Simulation summary

Formula  Symmetry  Method  Mean distance from the Sn site to its 4 nearest neighbours [Å]
Al2Sn2TeSe  P2/m  r2SCAN+rVV10  2.696